Simulation summary

Li3Sn3AsP2 in No. 157 was studied in r2SCAN meta-GGA, where its electronic permittivity equals 10.56, its lowest optical vibration equals 57 cm⁻¹, its highest vibration at Γ, with the longitudinal shift equals 329 cm⁻¹ and its frequency of Li in step with its own copies equals 206 cm⁻¹.

Within HSE06 hybrid DFT, CuScO2 in R-3m is found to have an electronic permittivity of 4.82, a lowest optical vibration at Γ of -88 cm⁻¹ and a highest vibration at Γ, with the longitudinal shift of 634 cm⁻¹.